According to PBEsol+SOC, Gd substituting for Ti in TiS2 in I41/amd (1 in 8) (remark: doubtful) has a total spin moment per cell of 6.699 μB, a highest spin magnetic moment among all atomic sites of 6.690 μB and a largest orbital moment magnitude on any atom of 0.035 μB.